Calculated properties

RPBE//r2SCAN+rVV10 gives the etch step *ReCl4 + *Cl → ReCl5(g) (the Re is an adatom, and takes Cl from the terrace) on Re(0001) bearing 5.7 terrace Cl per nm² (1.05 nm² cell) (remark: not checked against measurements; a structure isn't fully relaxed) a ΔE to the adsorbed final state, prior to desorption of 0.22 eV and a ΔE_reaction (product adsorbed, most stable form found) of -0.09 eV.
rev-vdW-DF2 gives the decomposition of surface-bound SiHI to surface-bound SiI and hydrogen adatom on Cu(111) (remark: not checked against measurements) a reaction energy relative to isolated adsorbed species, without coadsorbate interactions of 0.06 eV.
optB88-vdW//rev-vdW-DF2 predicts that the reaction Ru(cymene)* + O* → Ru* + cyclo[C(CH(CH3)2)CHCHC(CH3)(O)CHCH]* on Ru(10-15) (cymene: p-cymene) (remark: this method puts whole depositions too far uphill) has a reaction energy relative to isolated adsorbed species, without coadsorbate interactions of 1.57 eV.
r2SCAN+rVV10 predicts that the etch step *AlCl + *Cl → AlCl2(g) (the Al is an adatom, and takes Cl from the terrace) on NiAl(110) with 4.3 Cl per nm² on the terrace (0.92 nm² cell) (remark: not checked against measurements; the open-shell product is less sure) has a ΔE_r for forming the separated products of 3.00 eV and an E_des(product) of 3.38 eV.
optB88-vdW//rev-vdW-DF2 predicts that the reaction Mo((CH3)3CN)2(C2H5)Cl* → Mo((CH3)3CN)2Cl* + C2H5* on Mo(110) (remark: this method puts whole depositions too far uphill; a bond is so stretched that an adsorbate may be little more than its pieces) has a reaction energy relative to isolated adsorbed species, without coadsorbate interactions of -0.30 eV.
HSE06-D3(BJ)//r2SCAN+rVV10 gives the reaction O-H* + Mo(PhEt)2 → O-Mo(PhEt)(PhEt·H)* (Mo(PhEt)2 = bis(ethylbenzene)molybdenum) at a full inhibitor layer of acetic acid (bound by AcOH + OH* → C2H3O2* + H2O; 3.4 per nm²), less one molecule per cell, on non-crystalline SiO₂ with 4.1 surface OH groups per square nanometer (1.45 nm² cell) (remark: not checked against measurements; one patch of a glass that a learned potential made; the slab has a lower form) a ΔE_rxn (separated reactants → adsorbed products) of 0.89 eV.
rev-vdW-DF2 gives the decomposition of surface-bound CHOH to surface-bound HCO and hydrogen adatom on W(110) (remark: not checked against measurements) a reaction energy relative to isolated adsorbed species, without coadsorbate interactions of -1.54 eV.
HSE06-D3(BJ)//r2SCAN+rVV10 predicts that the reaction Cl(g) + H* → HCl(g) (abstraction by a radical) at a surface Si atom that is rebonded to a step on H-covered Si(001)-2×1 with rebonded SB steps (4.73 nm² cell) (remark: not checked against measurements; the path is probably at a poor site) has an overall reaction energy, from separated reactants to separated products of -1.10 eV, an energy of the adsorbed products relative to the separated reactants, before desorption of -1.36 eV and an energy required to desorb the gaseous product of 0.26 eV.